Calculated properties

Hf2 N2 Te1 in P-3m1, No. 164, (10-12) surface plane by PBEsol -> γ_surf 0.9 J/m^2
α-MoO3 in Pnma, (101) surface by r2SCAN+U -> γ_surf 0.2 J/m^2
Ba2 N8 Si5 in Pmn21, No. 31, (112) surface plane by r2SCAN (remark: may be polar) -> γ_surf 1.9 J/m^2
Br1 Ge16 Mo1 Si31 Sn15 in P1, No. 1, (100) surface plane by r2SCAN -> γ_surf 0.9 J/m^2